DFT results

At the MACE-MPA-0 (machine-learned potential) level, HfMo3V2N6 [P3m1] shows a min. optical phonon freq. at Γ (imag. as negative) of 68.94 cm⁻¹.